First-principles data

| Crystal | Symmetry | measured | Theory | Modulus of rigidity [GPa] | Modulus of elasticity [GPa] |
|---|---|---|---|---|---|
| BaSiTeO₆ | P312, No. 149 | - | r²SCAN+rVV10 | 57 | 149 |
| KPd4Se2Br4 | P-42m | - | r²SCAN | 6 | 17 |
| TlErZnS3 | Cmcm | - | r²SCAN+rVV10 | 19 | 49 |
| Ge₃SiO₈ | I4̄2m, No. 121 | - | r²SCAN | 45 | 110 |
| Ba₄Mn₄SbO₃(PO₄)(P₂O₇)₃ | P1, No. 1 | - | r²SCAN+U | 28 | 72 |
| CsNaLiAlO₃ | Cc, No. 9 | - | r²SCAN | 24 | 62 |
| In7AlAs8 | F-43m | - | r²SCAN+rVV10 | 30 | 78 |
| RbSi₂P₃ | C2/c, No. 15 | - | r²SCAN | 26 | 66 |
| Cs₂AgAsTe₄ | Fddd, No. 70 | - | r²SCAN+rVV10 | 4 | 11 |
| BaYAc₂SbTe₃ | P4/mmm, No. 123 | - | r²SCAN+rVV10 | 27 | 68 |
| TiO2 | C2/m | TiO2 (phase not stated): shear modulus = 110 GPa (typical, dense ceramic), Young's modulus = 285 GPa (ceramic) | r²SCAN | 46 | 119 |
| Y₁₂Co₃₅AlB₂₄ | Cmmm, No. 65 | - | r²SCAN | 137 | 335 |